orthorhombic nickel monosilicide [Pnma, no. 62], interstitial Cr diffusion, axes b < a < c
functional: optB86b-vdW on r²SCAN geometries
magnetic moment of Cr at the transition state: 1.80 μ_B

hexagonal hafnium [P6₃/mmc, no. 194], Cr in an interstitial position
functional: DFT (r2SCAN)
local magnetic moment on Cr: 1.32 μ_B
V_rel: 14.6 Å3
d_min(Cr-Hf): 2.27 Å